Computed values

1. orthorhombic Nb2Pt3 [Immm, no. 71]: r²SCAN reflectance (450 nm) 52 %, reflectance (550 nm) 52 %, reflectance (633 nm) 54 %, reflectance (650 nm) 55 %
2. orthorhombic V2NiPt8 [Immm, no. 71]: r²SCAN sizes of spin moments (with spin-orbit coupling, Ni) 0.78 μB, net spin moment (with spin-orbit coupling) 0.71 μB per formula unit
3. tetragonal K3SiF7 [P4/mbm, no. 127]: HSE theoretical least direct gap 8.43 eV, theoretical band gap with spin-orbit coupling 8.41 eV
4. monoclinic C6H10ClNO [C2/c, no. 15]: r2SCAN+rVV10 electrons per atom (filled shells, N 2p) 3.9, band centre from the valence band top (filled shells, N 2p) -4.83 eV, electrons per atom (filled shells, Cl 3p) 5.2, band centre from the valence band top (filled shells, Cl 3p) -2.23 eV
5. monoclinic BaNi(SeO3)2 [C2/c, no. 15]: r2SCAN+U shear modulus 23.3 GPa, Young's modulus 60.1 GPa, Poisson ratio 0.29, density 4.65 g/cm³, hydrostatic bulk modulus 40.4 GPa, universal anisotropy index 1.3
6. trigonal NaLaHgF6 [P3, no. 143]: r²SCAN field gradient Vzz (Na) 1.26 ×10²¹ V/m², field gradient's asymmetry (Na) 0.00, quadrupole coupling size (Na) 3.17 MHz, highest NQR line (Na) 1.59 MHz, field gradient Vzz (La) -2.79 ×10²¹ V/m², field gradient's asymmetry (La) 0.00
7. tetragonal SrTcMnP2 [I-4m2, no. 119]: r²SCAN mean interband ε2 from 800 to 2500 nm 18
8. tetragonal NiPtSi2 [P4mm, no. 99]: r²SCAN unscreened plasma energy of free electrons 4.73 eV, least unscreened plasma energy over polarisations 4.50 eV, lowest plasmon 22.20 eV, sunlight absorbed by an opaque piece 47 %, daylight through a 10 nm film 19 %, width of hyperbolic range 0.00 eV